Simulation summary

At the DFT (r2SCAN) level, monoclinic ZrScGe₂ (space group #13) shows a 3d-projected electron count per Sc site in the occupied bands of 2.0, a Sc 3d-band center vs. E_F (occupied states) of -1.89 eV, a 4d-projected electron count per Zr site in the occupied bands of 3.2, a Zr 4d-band center vs. E_F (occupied states) of -2.15 eV, a 4s-projected electron count per Ge site in the occupied bands of 1.3 and a Ge 4s-band center vs. E_F (occupied states) of -9.12 eV.
At the r²SCAN+rVV10 level, monoclinic CeLaRb₂Se₄ (space group #10) shows a formation energy relative to the convex hull of 0.0 meV/atom, a cohesive energy E_c of 4.68 eV/atom and a density of 4.78 g/cc.